Simulation summary

ordered In$_{0.2}$Al$_{0.8}$Sb (space group Imm2) by r2SCAN+rVV10 and r2SCAN (remark: signs depend on the cell's orientation) => piezoelectric strain constant d15 2.4 pC/N, piezoelectric strain constant d24 -1.9 pC/N, piezoelectric strain constant d31 1.0 pC/N, piezoelectric strain constant d32 -1.1 pC/N, piezoelectric strain constant d33 0.1 pC/N
YNi4P2 (space group P42/mnm) by r²SCAN => ω$_p$ (E ∥ a) 2.4 eV, plasma frequency ω$_p$ along c 3.0 eV